When one F atom replacing one O atom in a-InGaZnO4 at a reduced density of 4.75 g/cm³ (parent site O, CN = 3: Ga (1.81 Å), In (2.05 Å), In (2.21 Å)) is calculated with HISS (remark: a learned potential made the glass; not checked against measurements; one site in one model; may include the glass's own relaxation), the (-/+) thermodynamic transition level below the conduction band edge is -0.08 eV.